First-principles data

| crystal | space group | theory | modulus of rigidity (G) [GPa] | E [GPa] |
|---|---|---|---|---|
| Sc₁₇NbMo₃O₃₆ | P1 | r2SCAN meta-GGA | 69 | 184 |
| CaGa | Cmcm | r2SCAN meta-GGA | 27 | 66 |
| KNaGeO₃ | Pna2₁ | r2SCAN meta-GGA | 27 | 68 |
| Cu₃GeS₄ | I4̄2m | r²SCAN+rVV10 | 34 | 90 |
| Ba2La2O5 | Pbam | r2SCAN meta-GGA | 25 | 66 |
| tetragonal BiOCl | - | r2SCAN meta-GGA | 29 | 72 |
| NbRhSi | Pnma | r²SCAN+rVV10 | 128 | 326 |
| Nb₅GaSn₂ | I4/mcm | r²SCAN+rVV10 | 88 | 225 |
| Li₂B₂Se₅ | C2/c | r²SCAN+rVV10 | 33 | 82 |
| half-Heusler HfCoBi | F4̄3m | r2SCAN meta-GGA | 73 | 186 |
| BaCuSb | P6₃/mmc | r2SCAN meta-GGA | 32 | 80 |
| MgNi2O4 | I41/amd | r2SCAN meta-GGA | 63 | 170 |
| NaSrFeF₆ | P2₁2₁2₁ | r²SCAN+U | 18 | 48 |
| β-Sr₂GeN₂ | - | r2SCAN meta-GGA | 38 | 96 |
| Th₆MnHg₂ | P6̄2m | r2SCAN meta-GGA | 24 | 63 |
| NdCu₂Ge₂ | I4/mmm | r2SCAN meta-GGA | 62 | 156 |